First-principles data

We ran HSE06 ΔSCF on r2SCAN geometries on a Mg substitutional neighboring a S substitutional in diamond (C) (charge -2, atom: C with 2 C at 1.42 Å, 1 Mg at 1.81 Å and 1 S at 1.83 Å, 1.8 Å from the defect) (remark: such values missed their lab check; one k-point can split like atoms by about 0.3 eV) and found that its change in carbon 1s binding energy from its perfect-crystal value is -6.42 eV.
We ran PBEsol ΔSCF on HSE06 geometries on a C atom (bonded to 1 C at 1.65 Å and 3 Si at 1.91 to 1.94 Å; 1.3 Å from the defect's centre; 1.3 Å into the 4H-SiC from the interface at the Si face (0001) of 4H-SiC) at a regular C-C bond with added O (charge 0; 0.5 Å into the 4H-SiC from the interface at the Si face (0001) of 4H-SiC) in a stack of model 4 of the polar SiO$_{2}$/4H-SiC interfaces (remark: atoms' shifts narrowly missed their lab check; one small model of the interface; a bond of the stack has broken; the named bond stays whole, and another breaks) and found that its E$_{B}$(C 1s) − ⟨E$_{B}$⟩(C 1s inside defect-free 4H-SiC) is 0.63 eV, its C 1s binding energy shift due to initial-state effects, relative to the line averaged over the 4H-SiC interior before the defect is introduced is 0.55 eV and its final-state shift ΔE$_{final}$(C 1s) vs. the mean line inside defect-free 4H-SiC is 0.08 eV.
We ran r2SCAN ΔSCF on r2SCAN+rVV10 geometries on a C atom (bonded to O and 3 C) of intact adsorbed tBuOH on hydroxyl-covered monoclinic HfO$_{2}$(-111) with OH densities of 2.3 nm⁻² (terminal) and 2.3 nm⁻² (bridging) (surface concentration Γ = 0.76 nm⁻²) (remark: not checked against measurements) and found that its core-level C 1s binding-energy shift (relative to C bonded to O and 3 C in gaseous tBuOH) is -0.29 eV, its initial-state part of the C 1s shift (relative to C bonded to O and 3 C in gaseous tBuOH) is 0.87 eV and its final-state (screening) part of the C 1s shift (relative to C bonded to O and 3 C in gaseous tBuOH) is -1.16 eV.
We ran PBEsol ΔSCF on r2SCAN+rVV10 geometries on a C atom (in C10H29N5Ta; bonded to 2 H and N, and to Si of the surface) of reacted Ta(NMe2)5 (split into C8H23N4Ta (on N and Si), H (on N) and C2H6N (on Si)) on bare (0001)-oriented β-Si$_{3}$N$_{4}$ surface (surface concentration Γ = 0.67 nm⁻²) (remark: not checked against measurements; the surface is metastable, as it has a lower form; other products may be lower) and found that its ΔE$_{B}$(C 1s) relative to C bonded to 3 H and N in the free Ta(NMe2)5 molecule is -0.30 eV.
We ran RPBE ΔSCF on r2SCAN+rVV10 geometries on a C atom (bonded to H and 2 C, and to 2 Co of the surface) of intact adsorbed CoCp2 on clean Co(0001) (surface concentration Γ = 1.19 nm⁻²) (remark: not checked against measurements; partly dissociated, with a bond stretched by over 18%; at best metastable, as a reacted form is lower) and found that its E$_{B}$(C 1s) + Φ(adsorbate-free surface) − E$_{B}$(C 1s of C bonded to 4 H in gas-phase CH$_{4}$) is -1.51 eV.
We ran HSE06 ΔSCF on r2SCAN+rVV10 geometries on a C atom (bonded to O and Co; one of 2 alike) of intact adsorbed CoCp(CO)2 on dried amorphous SiO$_{2}$ surface with strained, exposed Si and a free OH density of 1.4 nm⁻² (surface concentration Γ = 0.69 nm⁻²) (remark: not checked against measurements; one small patch, and a learned potential made the glass; the surface is metastable, as it has a lower form; at best metastable, as a reacted form is lower; less sure, as electrons probably drifted into a level that the hole pulls down) and found that its core-level C 1s binding-energy shift (relative to C bonded to O and Co in gaseous CoCp(CO)2) is 1.22 eV.
We ran PBEsol ΔSCF on r2SCAN+rVV10 geometries on a C atom (in C4H10AlO; bonded to 3 H and C; one of 2 alike) of the adsorbed product of the step AlMe2(OiPr) → AlMe(OiPr)* + Me* on clean Cu(111) (surface concentration Γ = 1.14 nm⁻²) (remark: not checked against measurements; the product may have lower forms) and found that its core-level C 1s binding-energy shift (relative to C bonded to 3 H and C in gaseous AlMe2(OiPr), after adding the adsorbate-free surface's work function) is -0.79 eV.
When a C atom (in CH3; bonded to 3 H, and to Si of the surface) of reacted AlMe3 (split into C2H7AlO (with OH from the slab, with no bond to the surface) and CH3 (on Si)) on Si$_{0.5}$Ge$_{0.5}$(100) with Si–OH and Ge–H on every dimer, alternating sides along the dimer row (surface concentration Γ = 0.82 nm⁻²) is calculated with PBEsol ΔSCF on r2SCAN+rVV10 geometries (remark: not checked against measurements; one random arrangement of the alloy; other products may be lower), the shift in C 1s binding energy from that of C bonded to 3 H and Al in gaseous trimethylaluminum (TMA) is -0.99 eV.
We ran r2SCAN ΔSCF on r2SCAN+rVV10 geometries on a C atom (in C6H18HfN3; bonded to 3 H and N; one of 6 alike) of the adsorbed product of the step O-H* + Hf(NMe2)4 → O-Hf(NMe2)3* + HNMe2 on OH-terminated 4H-SiC(0001) (one OH per surface Si atom) (surface concentration Γ = 1.02 nm⁻²) (remark: not checked against measurements; an idealized termination; the product may have lower forms) and found that its core-level shift of C 1s, referenced to C bonded to 3 H and N in isolated Hf(NMe2)4, mean of 8 such atoms is -0.92 eV, its initial-state C 1s binding energy shift vs. C bonded to 3 H and N in gas-phase Hf(NMe2)4, mean of 8 such atoms is 0.11 eV and its screening contribution to the C 1s CLS relative to gas-phase TDMAHf (C bonded to 3 H and N, averaged over 8 such atoms) is -1.03 eV.
We ran r2SCAN ΔSCF on r2SCAN+rVV10 geometries on a C atom (in CO; bonded to O, and to Pt of the surface) of the adsorbed product of the step Ru(dmbd)(CO)3 → Ru(dmbd)(CO)2* + CO* (dmbd = 2,3-dimethylbutadiene) on 0.25 ML O(fcc)/Pt(111)-(2×2) (surface concentration Γ = 0.94 nm⁻²) (remark: not checked against measurements; the program warned about the relaxation's electronic state; the product may have lower forms) and found that its C 1s core-level shift (work function of the adsorbate-free surface added) with respect to C bound to O and Ru in gaseous Ru(dmbd)(CO)$_{3}$ is -0.46 eV, its initial-state part of the C 1s shift (relative to C bonded to O and Ru in gaseous Ru(dmbd)(CO)3, after adding the adsorbate-free surface's work function) is 2.05 eV and its final-state (screening) part of the C 1s shift (relative to C bonded to O and Ru in gaseous Ru(dmbd)(CO)3, after adding the adsorbate-free surface's work function) is -2.51 eV.
When a C atom (in a molecule with no bond to the surface; bonded to O and Co; one of 2 alike) of intact adsorbed CoCp(CO)2 on OH-terminated amorphous InGaZnO$_{4}$ (6.9 OH nm⁻²) (surface concentration Γ = 0.86 nm⁻²) is calculated with r2SCAN ΔSCF on r2SCAN+rVV10 geometries (remark: not checked against measurements; one small patch, and a learned potential made the glass; the surface is metastable, as it has a lower form; less sure, as electrons probably drifted into a level that the hole pulls down), the core-level C 1s binding-energy shift (relative to C bonded to O and Co in gaseous CoCp(CO)2) is -0.35 eV and the final-state (screening) part of the C 1s shift (relative to C bonded to O and Co in gaseous CoCp(CO)2) is -1.02 eV.
We ran PBEsol ΔSCF on r2SCAN+rVV10 geometries on a C atom (in C9H15Pt; bonded to H, 2 C and Pt, and to Ru of the surface; C-C 1.46 to 1.48 Å, C-Pt 2.41 Å, C-surface Ru 2.32 Å; one of 2 alike) of the adsorbed product of the step Pt(MeCp)Me3 → C9H15Pt* + H* (Pt(MeCp)Me3 dissociates at a C-H bond of the ring's methyl) on clean Ru(0001) (surface concentration Γ = 0.99 nm⁻²) (remark: not checked against measurements; the product may have lower forms) and found that its core-level C 1s binding-energy shift (relative to C bonded to H, 2 C and Pt in gaseous Pt(MeCp)Me3, C-C 1.43 Å, C-Pt 2.33 Å, after adding the adsorbate-free surface's work function) is 0.14 eV.
We ran PBEsol ΔSCF on r2SCAN+rVV10 geometries on a C atom (in C8H13Pt; bonded to 3 H and Pt; one of 2 alike) of the adsorbed product of the step Pt(MeCp)Me3 → Pt(MeCp)Me2* + Me* on clean Al(111) (surface concentration Γ = 0.91 nm⁻²) (remark: not checked against measurements; the product may have lower forms) and found that its C 1s XPS chemical shift vs. C bonded to 3 H and Pt in gas-phase (MeCp)PtMe3 (adsorbate-free surface work function added) is -1.36 eV.
We ran PBEsol ΔSCF on r2SCAN+rVV10 geometries on a C atom (in C3H9O3Ti; bonded to 3 H and O; one of 3 alike) of the adsorbed product of the step O-H* + Ti(OMe)4 → O-Ti(OMe)3* + MeOH on hydroxylated (001) surface of anatase TiO$_{2}$ with 4.7 terminal OH groups per nm² (surface concentration Γ = 0.78 nm⁻²) (remark: not checked against measurements; the real surface's full reconstruction is left out; the product may have lower forms) and found that its core-level C 1s binding-energy shift (relative to C bonded to 3 H and O in gaseous Ti(OMe)4) is -0.28 eV.
We ran all-electron r2SCAN ΔSCF on r2SCAN+rVV10 geometries on a C atom (bonded to 3 H and Si; one of 3 alike) of gaseous trimethylsilane (SiHMe3) (single molecule in vacuum) and found that its C 1s core-level shift with respect to C bound to 4 H atoms in gaseous CH$_{4}$ is -0.93 eV.
We ran PBEsol ΔSCF on r2SCAN+rVV10 geometries on a C atom (bonded to H and 2 C, and to Rh of the surface; one of 3 alike) of intact adsorbed Ru(EtCp)2 on clean Rh(111) (surface concentration Γ = 1.01 nm⁻²) (remark: not checked against measurements; partly dissociated, with a bond stretched by over 18%) and found that its core-level C 1s binding-energy shift (relative to C bonded to H, 2 C and Ru in gaseous Ru(EtCp)2, a mean over 3 such atoms, after adding the adsorbate-free surface's work function) is -0.39 eV.
We ran PBEsol ΔSCF on r2SCAN+rVV10 geometries on a C atom (bonded to 3 H and N; one of 4 alike) of intact adsorbed SiMe2(NMe2)2 on OH-terminated amorphous Al$_{2}$O$_{3}$ (7.2 OH nm⁻²) (surface concentration Γ = 0.90 nm⁻²) (remark: not checked against measurements; one small patch, and a learned potential made the glass; the surface is metastable, as it has a lower form) and found that its C 1s BE shift referenced to C attached to 3 H and one N in BDMADMS vapor is 0.12 eV.
We ran HSE06 ΔSCF on r2SCAN+rVV10 geometries on a C atom (in C4H10AlO; bonded to 3 H and Al) of the adsorbed product of the step O-H* + AlMe2(OiPr) → O-AlMe(OiPr)* + CH4 on hydroxylated m-ZrO$_{2}$(001) at a bridging OH coverage of 7.5 nm⁻² (surface concentration Γ = 0.93 nm⁻²) (remark: not checked against measurements; the product may have lower forms) and found that its C 1s BE shift from the gas-phase DMAI value for C with bonds to 3 H and Al is -1.39 eV.
When a C atom (in C9H24HfN3; bonded to 3 H and N; C-N 1.45 Å; one of 2 alike) of reacted Hf(NEtMe)4 (split into C9H24HfN3 (on Al and N) and C3H8N (on Al)) on bare AlN (10-10) substrate (surface concentration Γ = 0.59 nm⁻²) is calculated with HSE06 ΔSCF on r2SCAN+rVV10 geometries (remark: not checked against measurements; other products may be lower), the C 1s core-level shift (CLS) vs. C bonded to 3 H and N in gas-phase TEMAH, averaged over 4 such atoms is 0.12 eV.
We ran PBEsol ΔSCF on r2SCAN+rVV10 geometries on a C atom (bonded to 3 H and C; one of 3 alike) of intact adsorbed tBuNH2 on bare (010) surface of NiSi (space group Pnma, b < a and b < c) (surface concentration Γ = 0.89 nm⁻²) (remark: not checked against measurements; the thin slab distorts; the surface is metastable, as it has a lower form) and found that its core-level C 1s binding-energy shift (relative to C bonded to 3 H and C in gaseous tBuNH2, after adding the adsorbate-free surface's work function) is -0.61 eV.
We ran PBEsol ΔSCF on r2SCAN+rVV10 geometries on a C atom (bonded to 2 H, C and Zn, and to W of the surface) of intact adsorbed ZnEt2 on clean W(110) (surface concentration Γ = 0.88 nm⁻²) (remark: not checked against measurements; at best metastable, as a reacted form is lower) and found that its core-level C 1s binding-energy shift (relative to C bonded to 2 H, C and Zn in gaseous ZnEt2, after adding the adsorbate-free surface's work function) is -0.82 eV.
We ran PBEsol ΔSCF on r2SCAN+rVV10 geometries on a C atom (bonded to 3 H, and to Ti of the surface) of intact adsorbed CH3 on bare TiN(100) (coverage 0.86 per nm²) (remark: not checked against measurements; the hole is probably overscreened in this small cell) and found that its E$_{B}$(C 1s) + Φ(adsorbate-free surface) − E$_{B}$(C 1s of C bonded to 4 H in gas-phase CH$_{4}$) is -4.80 eV.
When a C atom (in C12H13Ru; bonded to 2 C and Ru, and to Ru of the surface) of reacted (benzene)(1,3-cyclohexadiene)ruthenium (split into C12H13Ru (on Al and Ru) and H (on Ru)) on bare RuAl (110) substrate (surface concentration Γ = 1.00 nm⁻²) is calculated with RPBE ΔSCF on r2SCAN+rVV10 geometries (remark: not checked against measurements; other products may be lower), the core-level C 1s binding-energy shift (relative to C bonded to H, 2 C and Ru in gaseous Ru(C6H6)(chd), C-C 1.42 to 1.43 Å, C-Ru 2.13 Å, after adding the adsorbate-free surface's work function) is -0.88 eV.
When a C atom (in CH3; bonded to 3 H, and to Ga of the surface) of reacted Pt(MeCp)Me3 (split into C8H13Pt (on Ga and N) and CH3 (on Ga)) on bare GaN (10-10) substrate (surface concentration Γ = 1.01 nm⁻²) is calculated with PBEsol ΔSCF on r2SCAN+rVV10 geometries (remark: not checked against measurements; other products may be lower), the core-level C 1s binding-energy shift (relative to C bonded to 3 H and Pt in gaseous Pt(MeCp)Me3) is -0.84 eV.